First-principles data

formula	space group	case	theory	remark	electron affinity [eV]	measured
α-stannous oxide	-	two-dimensional crystal, 1-layer	vdW-DF-C09	-	2.26	SnO (P4/nmm): electron affinity 3.8 eV (printed film about 4 nm thick, UPS)
WMoS4	-	sheet	LAK	-	4.18	-
TaNbO5	P2_1/m, monoclinic	(010) face, t_film = 3.8 Å	DFT-PBEsol	-	4.01	-
4H-germanium	-	(0001) face, d_slab = 13.1 Å, hydrogen termination	DFT-PBEsol	-	4.12	-
BaSnF4 (barium tin tetrafluoride)	P4/nmm, tetragonal	two-dimensional crystal, 1-layer	RPBE+D3	-	1.37	-
Mg3HgSTe3	P3m1	(11-20) surface, 8.9 Å film	HSE06@PBE	-	3.45	-
4H-tin(IV) sulfide	-	two-dimensional crystal, 4 ML	PBE+D3(BJ)	doubtful	5.33	SnS2 (P-3m1): electron affinity 4.16 eV (single crystal, 300 K, slight surface contamination, possible band bending, XPS and IPES)
ordered Hg0.4Zn0.6S	-	slab model of the (11-20) surface, around 8 Å in thickness, indices relative to the ordered structure's axes	PBE0@PBE	-	3.77	-
ZnTe (zinc telluride)	-	slab model of the (10-10) surface, thickness: approx. 11 Å	DFT (LDA)	-	4.03	-
Ge2Si	C2/m, monoclinic	(100) face, d_slab = 5.9 Å, hydrogen termination	DFT (LDA)	-	3.05	-
B2 caesium hydride	-	(110) face, t_film = 5.4 Å	DFT-PBE	-	0.73	-
cubic boron nitride	-	(110) face, t_film = 6.4 Å	revTPSS	-	4.28	BN (cubic, F-43m): electron affinity -0.3 eV